Computed values

1. amorphous 1:3:2 indium-gallium-zinc oxide, O atom (bonded to 1 In and 2 Ga; 3.84 Å from the defect) at an O vacancy (charge 0; the missing O was bonded to 1 In, 1 Ga and 1 Zn; nearest metals Zn at 1.7 Å, In at 2.0 Å, Ga at 2.6 Å, Zn at 3.2 Å and Ga at 3.6 Å): r²SCAN (remark: such values missed their lab check; a learned potential made the glass) quadrupole coupling C_Q of ¹⁷O 2.13 MHz, field-gradient asymmetry η 0.43
2. InGaZnO4 in the amorphous state, O atom (bonded to 2 In, 1 Ga and 1 Zn; 3.39 Å from the defect) (the lower in coupling of 2 such) at an O vacancy (charge 0; the missing O was bonded to 1 In, 1 Ga and 2 Zn; nearest metals In at 1.7 Å, Zn at 1.9 Å, Zn at 2.1 Å, Ga at 2.6 Å and In at 3.3 Å): LAK on r²SCAN geometries (remark: such values missed their lab check; a learned potential made the glass) quadrupole coupling C_Q of ¹⁷O -2.64 MHz
3. amorphous InZnO_x (In/Zn = 1/5), O atom (bonded to 1 In and 3 Zn; 3.36 Å from the defect) at an O vacancy (charge +2; the missing O was bonded to 3 In and 2 Zn; nearest metals In at 2.5 Å, In at 2.5 Å, Zn at 2.5 Å, In at 2.6 Å and Zn at 2.7 Å): HSE06 on r²SCAN geometries (remark: such values missed their lab check; a learned potential made the glass; the sign means little, as η is near 1) quadrupole coupling C_Q of ¹⁷O 1.44 MHz
4. amorphous 3:1:1 indium-gallium-zinc oxide, O atom (bonded to 2 In and 1 Ga; 3.68 Å from the defect) at interstitial H (charge -1; as a hydroxyl; nearest metals In at 2.5 Å, In at 2.6 Å, In at 2.7 Å, Zn at 2.8 Å and In at 2.8 Å): LAK on r²SCAN geometries (remark: such values missed their lab check; a learned potential made the glass; metals trap two of the electrons, and in HSE06 such forms are almost never as stable as charge +1; includes a lasting rearrangement of the glass; the sign means little, as η is near 1) quadrupole coupling C_Q of ¹⁷O -3.17 MHz